At the r2SCAN meta-GGA level, Bi on Cd's site in zinc-blende CdTe [F-43m] (charge +1, atom: Te with 3 Cd at 2.88 Å and 1 Bi at 3.02 Å, 3.0 Å from the defect) shows a ground-state partial charge on tellurium from Bader analysis of -0.57 e and a Bader charge difference Δq of Te (defective minus pristine crystal) of 0.03 e.